DFT results

LDA gives LuAsS2 (space group Cm) a hole mass (harmonic mean over directions) of 0.886 m_e.
rVV10 gives CdSbO2F (space group P2_1/m) a hole mass (harmonic mean over directions) of 0.948 m_e.